{"compound": "rhombohedral Sr3PbGa2Ta2O12", "space_group": "R-3", "system": "neutral O monovacancy", "method": "r2SCAN meta-GGA", "total magnetic moment change ΔM upon vacancy formation [Bohr magnetons]": 0.00}
{"compound": "tetragonal Ti4PdZn", "space_group": "P4/mmm", "system": "neutral Zn monovacancy", "method": "r2SCAN+rVV10", "total magnetic moment change ΔM upon vacancy formation [Bohr magnetons]": 0.00}
{"compound": "orthorhombic Zr4AlC2", "space_group": "Cmcm", "system": "neutral Al monovacancy", "method": "r2SCAN meta-GGA", "total magnetic moment change ΔM upon vacancy formation [Bohr magnetons]": 0.00}
{"compound": "orthorhombic WFeAl2Si2", "space_group": "F222", "system": "neutral Fe monovacancy", "method": "r2SCAN meta-GGA", "total magnetic moment change ΔM upon vacancy formation [Bohr magnetons]": 0.00}
{"compound": "tetragonal La2Ni3PdSb4", "space_group": "P-4m2", "system": "neutral Ni monovacancy", "method": "r2SCAN meta-GGA", "total magnetic moment change ΔM upon vacancy formation [Bohr magnetons]": 0.00}
{"compound": "Cs2CoTe3O12", "space_group": "R-3m", "system": "neutral O vacancy", "method": "r2SCAN+U", "total magnetic moment change ΔM upon vacancy formation [Bohr magnetons]": 0.00}
{"compound": "HgIn2Se2S2", "space_group": "F-43m", "system": "neutral In vacancy", "method": "r2SCAN+rVV10", "total magnetic moment change ΔM upon vacancy formation [Bohr magnetons]": 0.96}
{"compound": "LiBe2BO4", "space_group": "Pmn21", "system": "neutral O vacancy", "method": "r2SCAN meta-GGA", "total magnetic moment change ΔM upon vacancy formation [Bohr magnetons]": 0.00}